First-principles data

A substitutional chromium impurity at the manganese site (Cr(Mn)) in Mn2GeBr6 (space group No. 12) (substitution level 1/8) was studied in revM06, where its computed max. energy gap near EF equals 5.114 eV, its computed occupied-unoccupied gap equals 5.114 eV, its net spin magnetisation per cell equals 39 μ_B and its largest local magnetic moment (spin contribution) equals 4.610 μ_B. A substitutional bromine impurity at the fluorine site (Br(F)) (next to 1 Ga) in weberite-type MgAg2GaF7 (substitution level 1/28) was studied in HSE, where its computed max. energy gap near EF equals 3.396 eV and its computed occupied-unoccupied gap equals 3.396 eV.